Formula & Space group & Case & Method & Remark & net magnetization [Bohr magnetons per atom] \\
\hline
Fe4 Ni2 Pd1 Pt1 & Cmmm & at 10 GPa & DFT-LDA & - & 1.52 \\
Al1 Co2 Sn1 & P4/mmm & P4/mmm order with 33% unlike pairs & r2SCAN meta-GGA & - & 0.35 \\
RbGdS2 & P63/mmc & - & HSE06 hybrid DFT & - & 1.75 \\
Al1 Fe1 & Pm3̄m & +3% shear strain between [001] and [110] & DFT-LDA & - & 0.29 \\
Mn1 Ni2 & P2₁/m & - & r2SCAN meta-GGA & doubtful: the cell isn't fully relaxed & 0.04 \\
Fe2AsI & R3m & at 6 GPa & r2SCAN+rVV10 & - & 1.20 \\
Cd1 Ni3 & I4/mmm & - & r2SCAN meta-GGA & - & 0.37 \\
Al1 Fe1 La2 Se6 & Fm3̄m & - & AM05 & - & 0.32 \\
NiVO4 & Imma & - & GAM & - & 0.19 \\
In1 Ni8 & I4/mmm & spins ferromagnetic & MS-B86bl & - & 0.47 \\
Co3Ru4Cu5 & P3m1 & - & r2SCAN meta-GGA & - & 0.54 \\
Co2 Ga1 Hf2 Pt2 Zn1 & P4̄m2 & at 1.5 GPa & vdW-DF2 & - & 0.28 \\
Ni1 Pt5 Zn4 & P4/mmm & - & DFT-LDA & - & 0.08 \\
Ga1 Ni1 O3 & P6₃/mmc & - & SCAN & - & 0.20 \\
Ge1 Mn1 Zn1 & P4/nmm & - & WC & not the ground state & 0.64 \\
SnVF5 & Immm & spins alternating (001) planes & LDA+U & - & 0.00 \\